Calculated properties

Calculations on one impact of a neutral 35 eV Ar atom on Si(100)-(2×1), with one F on each dimer atom (incident along the normal, aimed at a point 0.1 Å from the highest Si atom, on a line that passes 0.59 Å from F 1.5 Å above the top and 0.10 Å from Si at the top, slab at 0 K) with r²SCAN+rVV10 on r²SCAN geometries (remark: not checked against measurements; one trajectory, not a mean) yield a total-energy difference, final state (relaxed slab, departed species at rest) minus initial state (undisturbed slab, free projectile) of 3.29 eV.